Computed values

hybrid DFT (HSE06) gives InP (0 0 1) [#136] (10.4 Å film) an E_vac − E_VBM of 5.5 eV. Measurements on InP (phase not stated) find an ionisation energy of 5.69 eV (photothreshold).
DFT (r2SCAN) gives a neutral Zn interstitial in Zr4ZnGa [I422] (24-atom cell) a maximum host-atom displacement Δr_max of 0.459 Å.
r²SCAN+D3(BJ) gives AlPd3Sc2 (10-10) [#164] (7.8 Å film) an E_vac − EF of 3.8 eV.
DFT (r2SCAN) gives a neutral Pd vacancy (next to 5 Au, 4 Pd and 3 Sc) in Sc2Pd5Au5 [C2/m] (36-atom cell, from the pure elements) a ΔEf of 1.5 eV.
DFT (r2SCAN) gives Al3CrLa3Ge2 (10-10) [#189] (6.2 Å film) an E_vac − EF of 2.7 eV.
DFT (PBEsol) predicts that Nb2Ir2GaSb [I-42d] has an E_form of -0.5 eV per atom.
LDA (VWN) gives InZn2Mg3 (1 1 0) [#123] (9.2 Å film) (remark: doubtful) a density of states within about 0.2 eV of the Fermi energy of 0.477 states/eV per atom.
SevenNet-l3i5 (machine-learned potential) predicts that Ti5RhCo4 [P4/mmm] has a shear modulus (VRH average) of 33.11 GPa, an E_Hill of 93.33 GPa, an elastic tensor component C11 of 206.8 GPa, an elastic tensor component C12 of 152.6 GPa, an elastic tensor component C13 of 155.6 GPa and an elastic tensor component C33 of 204.2 GPa.
DFT (PBEsol) gives AlMgCa (10-10) [#189] (13.5 Å film) a specific surface energy of 1.0 J m⁻².
r²SCAN+D3(BJ)-ATM predicts that a substitutional Hf impurity at the Ti site in TiSi3C4 [#38] (1 in 6) (remark: doubtful: the cell isn't fully relaxed) has a substitution energy E_sub of 0.6 eV.
DFT (r2SCAN) gives AlAgS2 (0 1 0) [#33] (11.8 Å film) a calculated min. direct gap of 2.621 eV. In experiments on bulk AlAgS2 (chalcopyrite, I-42d), the band gap is 3.13 eV.
DFT (PBEsol) gives NiHfMg [#189] an E_form of -0.2 eV per atom.
hybrid DFT (HSE06) gives ZnCu2SiO4 (0 1 0) [#12] (5.6 Å film) an electron affinity (EA) of 3.1 eV.
DFT (r2SCAN) gives Al2Ru3B2 [#65] a calculated energy band gap of 0.0 eV.
DFT (r2SCAN) predicts that BaSrLaO3 [C2/c] has an average distance d_avg from Ba to the 6 nearest atoms of 2.751 Å and an average distance d_avg from Sr to the 6 nearest atoms of 2.622 Å.
DFT (PBEsol) gives Sc4C2SSe (11-20) [#187] (3.4 Å film) an E_vac − E_VBM of 4.2 eV.